Simulation summary

Formula, Space group, Case, Theory, Remark, Result
diffusion of the interstitial C in bulk CsCl-type NiAl, -, -, r²SCAN, not checked against measurements, migration barrier 0.43 eV
adsorbate-free Ru(0001), -, "N atom (in H3N2; bonded to H and N, and to 2 Ru of the surface) of the adsorbed product of the step N2H4 → NHNH2* + H* (N2H4 dissociates at a bond to H), coverage 0.99 per nm²", RPBE ΔSCF on r2SCAN+rVV10 geometries, not checked against measurements; the product may have lower forms, "core-level N 1s binding-energy shift (relative to N bonded to 2 H and N in gaseous N2H4, after adding the adsorbate-free surface's work function) -1.79 eV"
alpha-quartz SiO2, P3221, As on O's site, DD-RSH-CAM, -, "distance from the As atom to its nearest neighbour, Si (charge -1) 2.16 Å; displacement of the As atom from the lattice site (charge -1) 0.85 Å"
β-Ga2O3, C2/m, "nitrogen substitutional on oxygen (N_O), on the O site with 3 Ga neighbours at a mean 1.87 Å, net spin 1 μB at charge 0 and 0 μB at charge -1, in a metastable form at charge -1", r²SCAN, "such barriers missed their lab check, and real ones can be far lower", classical capture barrier from the configuration-coordinate curves (electron capture at charge 0) 0.01 eV; Marcus capture barrier (electron capture at charge 0) 0.01 eV
gaseous VCl3(NMe2)⁺, -, "singlet, cation of: trichloro(dimethylamido)vanadium", ωB97M-V//ωB97X-D3(BJ), -, electronic energy of the triplet relative to the singlet 0.43 eV
gaseous CHFClI⁺, -, "doublet, cation of: chlorofluoroiodomethane", ωB97X-D3(BJ), -, Hirshfeld spin population on the H atom 0.00; Hirshfeld spin population on the F atom 0.00; Hirshfeld spin population on the Cl atom 0.20; Hirshfeld spin population on the I atom 0.79
the gas-phase oxidative addition Ir(CH2CHCH2)(CO)3 + HCl → IrH(CH2CHCH2)Cl(CO)3, -, -, transition-state theory with Eckart tunneling on CCSD(T)//ωB97X-D3(BJ), "the same calculation in ωB97M-V missed its lab check on rates; may be far slower at low pressure; its basis overbinds saddles with such heavy atoms, so the barrier is probably too low", "log10 of the rate constant in cm³ molecule⁻¹ s⁻¹ (100 °C, high-pressure limit) -27.4; log10 of the rate constant in cm³ molecule⁻¹ s⁻¹ (200 °C, high-pressure limit) -24.3; log10 of the rate constant in cm³ molecule⁻¹ s⁻¹ (300 °C, high-pressure limit) -22.2; log10 of the rate constant in cm³ molecule⁻¹ s⁻¹ (400 °C, high-pressure limit) -20.7"
V_O near the SiO2/GaN interface on the polar faces of GaN, -, "3.6 Å into the amorphous SiO2 from interface 1, the Ga face, (0001), of GaN against SiO2, at a site bonded to 2 Si", HSE06, one site in one model; a nearby site is lower; a lower state of another sort isn't counted; not converged with the cell's size; this method missed its lab check, effective correlation energy U (charge +1) -0.44 eV
m-HfO2, -, "tungsten substitutional on hafnium (W_Hf), charge +2, no free-carrier scattering, 1e20 defects/cm³, axes a < b < c", PBEsol (partly with r2SCAN force constants) + T-matrix and Boltzmann transport, the same calculation in r2SCAN missed its lab check on dopants that give free carriers; the defect's scattering is probably a little low; the change in the bonds probably reaches beyond the atoms calculated; the host's anharmonic force constants fit less well than usual, lattice thermal conductivity at 300 K (along a) 12.1 W/(m K); lattice thermal conductivity at 300 K (along b) 13.9 W/(m K); lattice thermal conductivity at 300 K (perpendicular to a and b) 10.5 W/(m K)
P4mm PbTiO3(001) ferroelectric capacitor with SrO-terminated SrRuO3(001) top and bottom electrodes in short circuit, -, "17 cation planes thick, ending in TiO2, at -3% biaxial strain, cubic perovskite SrRuO3 strained to fit the film, abrupt single-domain model", LDA on r2SCAN+rVV10 geometries, "the same calculation in r2SCAN+rVV10 missed its lab check; sensitive to spin; carriers spilled into the film in r2SCAN+rVV10, so barriers and fields reflect a pinned band edge, not the interface; includes any change in the interface's bonding", change in the electron barrier on polarization switching (pointing away from the electrode minus toward it) 2.31 eV
the reaction HCl* + O* → OH* + Cl* on Al-terminated θ-CuAl2(001), -, -, rev-vdW-DF2, not checked against measurements, reaction energy (each species adsorbed separately) -0.77 eV
Ba-doped polar orthorhombic HfO2 (Pca2₁) with Ba on 3.12% of cation sites and charge-compensating vacancies on 1.56% of O sites, -, "stress-free, one quasi-random Hf31BaO63 cell, uniform polarization reversal with the polar and spacer layers swapping roles", r²SCAN, not checked against measurements, "energy of the reversed state relative to the start, with the dopants left in place 26.8 meV per formula unit; spontaneous polarization (half the charge switched along c) 47.1 μC/cm²"
reduced-density amorphous InGaZnO4 (ρ = 4.75 g cm⁻³), -, "In atom (bonded to 5 O; 2.61 Å from the defect) at interstitial H (charge -1; as a hydroxyl; nearest metals Ga at 2.4 Å, In at 2.5 Å, In at 2.6 Å, In at 2.8 Å and Ga at 3.0 Å)", r²SCAN, "not checked against measurements; a learned potential made the glass; it may ionize in a larger cell; metals trap two of the electrons, and in HSE06 such forms are almost never as stable as charge +1; without the cell's charged background, about 0.2 eV higher per unit of positive charge; with the core hole its sign may differ", initial-state In 1s binding-energy shift (relative to its element's mean in the defect-free film) -0.25 eV; initial-state In 1s binding-energy shift (relative to the same atom without the defect) -0.34 eV
non-crystalline In–Ga–Zn oxide with [In]:[Ga]:[Zn] = 10:1:1, -, "Zn atom (bonded to 4 O; 3.38 Å from the defect) at an O vacancy (charge +2; the missing O was bonded to 3 In; nearest metals In at 2.4 Å, In at 2.6 Å, In at 2.9 Å, In at 2.9 Å and Zn at 3.2 Å)", LAK on r2SCAN geometries, such values missed their lab check; a learned potential made the glass, quadrupole coupling C_Q of ⁶⁷Zn 36.7 MHz
the gas-phase reaction Si(NMe2)3(NEt2) → SiH(NMe2)3 + EtN=CHMe, -, -, transition-state theory on r2SCAN-D4//PBE0-D3(BJ), not checked against measurements, log10 of the high-pressure rate constant in s⁻¹ (200 °C) -19.4; log10 of the high-pressure rate constant in s⁻¹ (300 °C) -13.8; log10 of the high-pressure rate constant in s⁻¹ (400 °C) -9.8
gaseous GaBr3(C2H4)⁺, -, "doublet, cation of: tribromo(ethylene)gallium", ωB97X-D3(BJ), -, Hirshfeld charge on the Ga atom 0.44 e; least positive Hirshfeld charge on one Br atom -0.05 e; most positive Hirshfeld charge on one Br atom 0.12 e; Hirshfeld charge on the ethylene ligand 0.38 e; Hirshfeld spin population on the Ga atom 0.01; lowest Hirshfeld spin population on one Br atom 0.00